YHfPt4Ga2 [P-6m2]
functional: PET-OMat-S (machine-learned potential)
c44: 44.47 GPa
ν_VRH: 0.346
longitudinal sound velocity vl (polycrystalline): 3.980 km s⁻¹
polycrystalline transverse sound velocity: 1.930 km s⁻¹
Debye temperature from elastic constants: 245.4 K